Simulation summary

## BaAgPS4 (I-4)
r2SCAN+rVV10 shifted to the HSE06 gap results
energy at which direct absorption first reaches 1 per micrometre: 3.37 eV
calculated energy difference ΔE (absorption onset minus band gap): 0.02 eV
energy at which direct absorption first reaches 10 per micrometre: 3.88 eV
α_dir(589 nm): 0.00 per μm
limiting efficiency of a 0.5-micrometre-thick solar cell based on the direct absorption spectrum: 1.8 %

## Ho(IO3)3 (P21/c)
r2SCAN shifted to the HSE06 gap results
remark: 4f levels left out
energy at which direct absorption first reaches 1 per micrometre: 5.14 eV
calculated energy difference ΔE (absorption onset minus band gap): 0.09 eV
energy at which direct absorption first reaches 10 per micrometre: 5.27 eV
α_dir(589 nm): 0.00 per μm
limiting efficiency of a 0.5-micrometre-thick solar cell based on the direct absorption spectrum: 0.0 %

## Co2O3 (Pbcn)
r2SCAN+U shifted to the HSE06 gap results
energy at which direct absorption first reaches 1 per micrometre: 3.72 eV
calculated energy difference ΔE (absorption onset minus band gap): 0.12 eV
energy at which direct absorption first reaches 10 per micrometre: 3.86 eV
α_dir(589 nm): 0.00 per μm
limiting efficiency of a 0.5-micrometre-thick solar cell based on the direct absorption spectrum: 0.6 %

## C10H10Cl4OTi2 (P21/c)
r2SCAN+rVV10 shifted to the HSE06 gap results
energy at which direct absorption first reaches 1 per micrometre: 3.40 eV
calculated energy difference ΔE (absorption onset minus band gap): 0.01 eV
energy at which direct absorption first reaches 10 per micrometre: 3.52 eV
α_dir(589 nm): 0.00 per μm
limiting efficiency of a 0.5-micrometre-thick solar cell based on the direct absorption spectrum: 1.7 %

## Cs2ThBr2Cl4 (C2/m)
r2SCAN+rVV10 shifted to the HSE06 gap results
energy at which direct absorption first reaches 1 per micrometre: 5.98 eV
calculated energy difference ΔE (absorption onset minus band gap): 0.17 eV
energy at which direct absorption first reaches 10 per micrometre: 6.03 eV
α_dir(589 nm): 0.00 per μm
limiting efficiency of a 0.5-micrometre-thick solar cell based on the direct absorption spectrum: 0.0 %

## BaCdBe2Cl8 (R-3)
r2SCAN shifted to the HSE06 gap results
energy at which direct absorption first reaches 1 per micrometre: 5.71 eV
calculated energy difference ΔE (absorption onset minus band gap): 0.10 eV
energy at which direct absorption first reaches 10 per micrometre: 5.88 eV
α_dir(589 nm): 0.00 per μm
limiting efficiency of a 0.5-micrometre-thick solar cell based on the direct absorption spectrum: 0.0 %

## Si(NH3)2F4·2NH3 (Cmce)
r2SCAN+rVV10 shifted to the HSE06 gap results
energy at which direct absorption first reaches 1 per micrometre: 6.92 eV
calculated energy difference ΔE (absorption onset minus band gap): 0.04 eV
energy at which direct absorption first reaches 10 per micrometre: 8.91 eV
α_dir(589 nm): 0.00 per μm
limiting efficiency of a 0.5-micrometre-thick solar cell based on the direct absorption spectrum: 0.0 %

## NH4CoPO4·H2O (Pnma)
r2SCAN+U+rVV10 shifted to the HSE06 gap results
energy at which direct absorption first reaches 1 per micrometre: 4.93 eV
calculated energy difference ΔE (absorption onset minus band gap): 0.29 eV
energy at which direct absorption first reaches 10 per micrometre: 7.23 eV
α_dir(589 nm): 0.00 per μm
limiting efficiency of a 0.5-micrometre-thick solar cell based on the direct absorption spectrum: 0.0 %

## CeMo3(BO3)4 (R32)
r2SCAN+U shifted to the HSE06 gap results
energy at which direct absorption first reaches 1 per micrometre: 5.49 eV
calculated energy difference ΔE (absorption onset minus band gap): 1.55 eV
energy at which direct absorption first reaches 10 per micrometre: 6.54 eV
α_dir(589 nm): 0.00 per μm
limiting efficiency of a 0.5-micrometre-thick solar cell based on the direct absorption spectrum: 0.0 %

## C17H15FO3S (P-1)
r2SCAN+rVV10 shifted to the HSE06 gap results
energy at which direct absorption first reaches 1 per micrometre: 4.10 eV
calculated energy difference ΔE (absorption onset minus band gap): 0.02 eV
energy at which direct absorption first reaches 10 per micrometre: 4.16 eV
α_dir(589 nm): 0.00 per μm
limiting efficiency of a 0.5-micrometre-thick solar cell based on the direct absorption spectrum: 0.0 %

## K2ScGaBr6 (R-3)
r2SCAN+rVV10 shifted to the HSE06 gap results
energy at which direct absorption first reaches 1 per micrometre: 3.40 eV
calculated energy difference ΔE (absorption onset minus band gap): 0.00 eV
energy at which direct absorption first reaches 10 per micrometre: 3.57 eV
α_dir(589 nm): 0.00 per μm
limiting efficiency of a 0.5-micrometre-thick solar cell based on the direct absorption spectrum: 1.7 %

## C10H14Cl4CoN4 (C2/c)
r2SCAN+rVV10 shifted to the HSE06 gap results
energy at which direct absorption first reaches 1 per micrometre: 4.11 eV
calculated energy difference ΔE (absorption onset minus band gap): 0.12 eV
energy at which direct absorption first reaches 10 per micrometre: 5.32 eV
α_dir(589 nm): 0.00 per μm
limiting efficiency of a 0.5-micrometre-thick solar cell based on the direct absorption spectrum: 0.0 %

## Li5RuO5 (C2/m)
r2SCAN shifted to the HSE06 gap results
energy at which direct absorption first reaches 1 per micrometre: 2.87 eV
calculated energy difference ΔE (absorption onset minus band gap): 0.09 eV
energy at which direct absorption first reaches 10 per micrometre: 3.14 eV
α_dir(589 nm): 0.00 per μm
limiting efficiency of a 0.5-micrometre-thick solar cell based on the direct absorption spectrum: 6.1 %

## KGaGe2F8 (P-1)
r2SCAN+rVV10 shifted to the HSE06 gap results
energy at which direct absorption first reaches 1 per micrometre: 5.52 eV
calculated energy difference ΔE (absorption onset minus band gap): 0.23 eV
energy at which direct absorption first reaches 10 per micrometre: 5.64 eV
α_dir(589 nm): 0.00 per μm
limiting efficiency of a 0.5-micrometre-thick solar cell based on the direct absorption spectrum: 0.0 %

## Bi3O3(AsO4) (R3m)
r2SCAN shifted to the HSE06 gap+SOC results
energy at which direct absorption first reaches 1 per micrometre: 3.16 eV
calculated energy difference ΔE (absorption onset minus band gap): 0.09 eV
energy at which direct absorption first reaches 10 per micrometre: 3.77 eV
α_dir(589 nm): 0.00 per μm
limiting efficiency of a 0.5-micrometre-thick solar cell based on the direct absorption spectrum: 2.8 %

## Ag2(NH3)4SO4 (P-421c)
r2SCAN+rVV10 shifted to the HSE06 gap results
energy at which direct absorption first reaches 1 per micrometre: 5.35 eV
calculated energy difference ΔE (absorption onset minus band gap): 1.11 eV
energy at which direct absorption first reaches 10 per micrometre: 5.40 eV
α_dir(589 nm): 0.00 per μm
limiting efficiency of a 0.5-micrometre-thick solar cell based on the direct absorption spectrum: 0.0 %

## Mg6SeS5 (C2/m)
r2SCAN shifted to the HSE06 gap results
energy at which direct absorption first reaches 1 per micrometre: 4.65 eV
calculated energy difference ΔE (absorption onset minus band gap): 1.12 eV
energy at which direct absorption first reaches 10 per micrometre: 5.36 eV
α_dir(589 nm): 0.00 per μm
limiting efficiency of a 0.5-micrometre-thick solar cell based on the direct absorption spectrum: 0.0 %

## AgNi(SO4)F (P-1)
r2SCAN+U shifted to the HSE06 gap results
energy at which direct absorption first reaches 1 per micrometre: 4.93 eV
calculated energy difference ΔE (absorption onset minus band gap): 0.12 eV
energy at which direct absorption first reaches 10 per micrometre: 6.50 eV
α_dir(589 nm): 0.00 per μm
limiting efficiency of a 0.5-micrometre-thick solar cell based on the direct absorption spectrum: 0.0 %

## MgMoF5 (P21/c)
r2SCAN+U shifted to the HSE06 gap results
energy at which direct absorption first reaches 1 per micrometre: 4.52 eV
calculated energy difference ΔE (absorption onset minus band gap): 0.56 eV
energy at which direct absorption first reaches 10 per micrometre: 7.93 eV
α_dir(589 nm): 0.00 per μm
limiting efficiency of a 0.5-micrometre-thick solar cell based on the direct absorption spectrum: 0.0 %

## PbBi6O4(PO4)4 (P-1)
r2SCAN shifted to the HSE06 gap results
energy at which direct absorption first reaches 1 per micrometre: 4.85 eV
calculated energy difference ΔE (absorption onset minus band gap): 0.15 eV
energy at which direct absorption first reaches 10 per micrometre: 5.24 eV
α_dir(589 nm): 0.00 per μm
limiting efficiency of a 0.5-micrometre-thick solar cell based on the direct absorption spectrum: 0.0 %

## Ba3SrMo4O16 (P1)
r2SCAN shifted to the HSE06 gap results
energy at which direct absorption first reaches 1 per micrometre: 5.63 eV
calculated energy difference ΔE (absorption onset minus band gap): 0.14 eV
energy at which direct absorption first reaches 10 per micrometre: 5.76 eV
α_dir(589 nm): 0.00 per μm
limiting efficiency of a 0.5-micrometre-thick solar cell based on the direct absorption spectrum: 0.0 %

## C14H20O2S (P1)
r2SCAN+rVV10 shifted to the HSE06 gap results
energy at which direct absorption first reaches 1 per micrometre: 4.55 eV
calculated energy difference ΔE (absorption onset minus band gap): 0.10 eV
energy at which direct absorption first reaches 10 per micrometre: 5.10 eV
α_dir(589 nm): 0.00 per μm
limiting efficiency of a 0.5-micrometre-thick solar cell based on the direct absorption spectrum: 0.0 %

## K2Tl2SnCl6 (C2/m)
r2SCAN+rVV10 shifted to the HSE06 gap results
energy at which direct absorption first reaches 1 per micrometre: 3.63 eV
calculated energy difference ΔE (absorption onset minus band gap): 0.15 eV
energy at which direct absorption first reaches 10 per micrometre: 3.93 eV
α_dir(589 nm): 0.00 per μm
limiting efficiency of a 0.5-micrometre-thick solar cell based on the direct absorption spectrum: 0.7 %

## Y3AlS6 (Cmc21)
r2SCAN shifted to the HSE06 gap results
energy at which direct absorption first reaches 1 per micrometre: 3.42 eV
calculated energy difference ΔE (absorption onset minus band gap): 0.20 eV
energy at which direct absorption first reaches 10 per micrometre: 3.78 eV
α_dir(589 nm): 0.00 per μm
limiting efficiency of a 0.5-micrometre-thick solar cell based on the direct absorption spectrum: 1.8 %